Simulation summary

monoclinic Ga2O3, Ga-site Mo (MoGa), charge state 0, total spin 3/2, Ga site with CN = 6 (avg. Ga–O 2.00 Å), point group ≈ Cs; DD-PBE0 on HSE06 geometries; integrated spin density summed over all Ga sites 0.06 electrons; integrated spin density summed over all Mo sites 2.46 electrons; integrated spin density summed over all O sites 0.48 electrons